Within HSE06, Hf$_3$ZrC [Pm$\bar{3}$m, no. 221] is found to have a calculated bandgap energy of 0.00 eV.